First-principles data

compound, symmetry, case, theory, result
ReNi2Pd2Cu3, P4mm, -, PET-OMat-S (machine-learned potential), shear modulus (Hill average) 54.31 GPa; Young's modulus (Hill average) 148.0 GPa; elastic constant C11 236.6 GPa; elastic constant C12 129.1 GPa; elastic constant C13 170.0 GPa; elastic constant C33 205.2 GPa
Fe₂RuNi₂Cu, C2, spins parallel, vdW-DF2, magnetic moment 1.00 μB/atom